Calculated properties

According to r²SCAN, BaNi3Sb3 (Pm-3, #200) has a net spin moment of 0.00 Bohr magnetons per atom.

At the r²SCAN+U level, LaYMn2O6 (Pmc21) shows a net spin moment of 0.80 Bohr magnetons per atom.

According to GGA-PBE, KAl2S2I3 (P-1, #2) has a net spin moment of 0.00 Bohr magnetons per atom.

According to HSE, Na2GeN2 (I-42d, #122) has a net spin moment of 0.00 Bohr magnetons per atom.

According to r²SCAN, PbReO3 (Pm-3m) has a net spin moment of 0.00 Bohr magnetons per atom.

At the HSE level, CsCdI3 (C2/m, #12) shows a net spin moment of 0.00 Bohr magnetons per atom.

At the r²SCAN level, PmAuSb (P63/mmc, #194) (remark: 4f moments left out) shows a net spin moment of 0.00 Bohr magnetons per atom.

According to GGA-PBE, Np2P (P-3m1, #164) has a net spin moment of 0.00 Bohr magnetons per atom.

According to r²SCAN+U+rVV10, VO (P63/mmc) has a net spin moment of 0.00 Bohr magnetons per atom.

At the r²SCAN+U level, Co3(C2O4)(SeO3)2 (C2/m, #12) shows a net spin moment of 0.00 Bohr magnetons per atom.

According to GGA-PBE, KSnF4 (P4/mmm, #123) has a net spin moment of 0.00 Bohr magnetons per atom.

According to r²SCAN+rVV10, Tl2BaGeTe4 (I-42m, #121) has a net spin moment of 0.00 Bohr magnetons per atom.

According to r²SCAN, CuCrS2 (R-3m) has a net spin moment of 0.00 Bohr magnetons per atom.

According to HSE, RbLuF4 (Cmcm, #63) has a net spin moment of 0.00 Bohr magnetons per atom.

At the GGA-PBE level, Lu3S3I2Br (Pmmn, #59) shows a net spin moment of 0.00 Bohr magnetons per atom.

According to r²SCAN, YMg2Be3Si3 (P-6m2) has a net spin moment of 0.00 Bohr magnetons per atom.

At the r²SCAN level, YCoAl4 (Pmma, #51) shows a net spin moment of 0.00 Bohr magnetons per atom.

At the GGA-PBE level, KPd2O3 (R-3m, #166) shows a net spin moment of 0.00 Bohr magnetons per atom.

According to r²SCANh, Li3ZnAlS4 (P1, #1) has a net spin moment of 0.00 Bohr magnetons per atom.

At the r²SCAN level, Ni2ZnSb (Fm-3m) shows a net spin moment of 0.00 Bohr magnetons per atom.

At the r²SCAN+rVV10 level, CaCu2S2 (Pnnm, #58) shows a net spin moment of 0.00 Bohr magnetons per atom.

At the r²SCAN level, NiTi2S4 (Pm, #6) shows a net spin moment of 0.00 Bohr magnetons per atom.

According to r²SCAN, HfMnAs (P4/nmm, #129) has a net spin moment of 0.80 Bohr magnetons per atom.

According to r²SCAN, K3MnS4 (I-43m, #217) has a net spin moment of 0.00 Bohr magnetons per atom.